## YSc3Hf in P-1
r²SCAN results
second-order elastic constant C24: 2.7 GPa
second-order elastic constant C25: -1.0 GPa
second-order elastic constant C26: 0.3 GPa
second-order elastic constant C34: 2.5 GPa
second-order elastic constant C35: -1.5 GPa
second-order elastic constant C36: 1.3 GPa

## Mg₂Co₅SnB₂ in P4/mbm
r²SCAN results
Vzz at the Mg nucleus: 0.59 ×10²¹ V/m²
EFG asymmetry (Mg): 0.01
Mg quadrupolar coupling constant CQ (absolute value): 2.83 MHz
Mg NQR frequency ν_NQR (highest line): 0.848 MHz
Vzz at the Sn nucleus: 11.6 ×10²¹ V/m²
EFG asymmetry (Sn): 0.03

## Nb₅Ir₄Ga in P4/mmm
r²SCAN results
average volume per atom: 16 Å³ per atom

## NH4Eu(SO4)2 in P21/c
r2SCAN+rVV10 results
first-neighbor distance r(N–H): 1.02 angstrom
first-neighbor distance r(S–O): 1.44 angstrom
first-neighbor distance r(Eu–O): 2.39 angstrom

## Cd₃Tl₂Sb₃ in C2/m
r2SCAN+rVV10 results
second-order elastic constant C11: 61.8 GPa
second-order elastic constant C12: 32.1 GPa
second-order elastic constant C13: 30.9 GPa
second-order elastic constant C22: 67.5 GPa
second-order elastic constant C23: 36.5 GPa
second-order elastic constant C33: 60.9 GPa

## CuNbSe₂ in P6₃mc
HSE results
calculated smallest direct band-gap energy Eg,dir: 1.45 eV
calculated electronic band gap Eg with SOC included: 0.26 eV
calculated lowest direct bandgap including spin-orbit interaction: 1.42 eV

## Sc₂Zn₂Al in P4/mbm
r²SCAN results
per-atom electron population of the occupied Sc(3d) states: 2.0
occupied Sc 3d band centre relative to EF: -1.33 eV
per-atom electron population of the occupied Zn(3d) states: 9.9
occupied Zn 3d band centre relative to EF: -7.37 eV
per-atom electron population of the occupied Al(3p) states: 3.1
occupied Al 3p band centre relative to EF: -2.38 eV

## SrCa7Mn7TiO23 in P1
r2SCAN+U results
ρλ along the worst axis: 94.9 ×10⁻¹⁶ Ω m²
current spin polarisation P: 100 %

## C₁₄H₁₆N₂O in P1̄
r2SCAN+rVV10 results
CBM effective mass: 11.00 mₑ

## LaZn₂Al in Cmcm
r²SCAN results
C_abs/V of a small sphere in water (400–700 nm): 12 μm²/μm³
C_abs/V of a small sphere in water (700–1350 nm): 3.4 μm²/μm³

## PbFe2I8 in C2/m
HSE results
calculated energy band gap: 2.0 eV

## Ba2Ti2O5 in Imma
HSE results
largest sphere-integrated Ti moment magnitude: 0.62 μ_B

## LaMgPtZn₂ in Imm2
r²SCAN results
average volume per atom: 20 Å³ per atom

## Fr₄USe₅ in I4
r2SCAN+rVV10 results
calculated energy band gap: 0.8 eV

## Sc₃SBr₇ in P3m1
r2SCAN+rVV10 results
effective hole mass parallel to the ab plane: 3.4 mₑ
c-axis hole effective mass: 0.81 mₑ

## Eu₃IrO₇ in Cmcm
r²SCAN results
ρλ along the worst axis: 120 ×10⁻¹⁶ Ω m²
current spin polarisation P: 100 %

## VW₅Cr₄ in P4/mmm
r²SCAN results
imaginary part of the dielectric constant due to interband transitions at 3 eV: 26
imaginary part of the dielectric constant due to interband transitions at 5 eV: 24

## TaNi₁₄Zn in P4/mmm
r²SCAN results
shortest Ni–Ni distance: 2.45 angstrom
first-neighbor distance r(Ni–Zn): 2.50 angstrom
first-neighbor distance r(Ta–Ni): 2.50 angstrom

## Pt₂HfSn in Cmcm
r²SCAN results
per-atom electron population of the occupied Pt(5d) states: 9.0
occupied Pt 5d band centre relative to EF: -3.93 eV
per-atom electron population of the occupied Hf(5d) states: 2.9
occupied Hf 5d band centre relative to EF: -3.56 eV
per-atom electron population of the occupied Sn(5s) states: 1.5
occupied Sn 5s band centre relative to EF: -7.79 eV

## Cs₂SrUSe₄ in P2/m
r2SCAN+rVV10 results
mean Cs Bader volume: 38.9 Å³
mean Sr Bader volume: 19.5 Å³
mean U Bader volume: 21.6 Å³
mean Se Bader volume: 39.6 Å³

## Sc₂V₃O₈ in P1̄
r2SCAN+U results
second-order elastic constant C45: 2.4 GPa
second-order elastic constant C46: 11.7 GPa
second-order elastic constant C56: -2.8 GPa

## TiNbCu₄ in Immm
r²SCAN results
ΔEf: -0.1 eV atom⁻¹

## C₁₅H₅NO₉Ru₃S in P1̄
r2SCAN+rVV10 results
mean N Bader volume: 10.4 Å³
mean H Bader volume: 6.7 Å³
mean Ru Bader volume: 14.5 Å³
mean C Bader volume: 10.7 Å³
mean O Bader volume: 19.9 Å³
mean S Bader volume: 27.7 Å³

## KLiNp₂Br₈ in P1̄
r2SCAN+U results
band center ε_4p − E_VBM of occupied Br states: -2.41 eV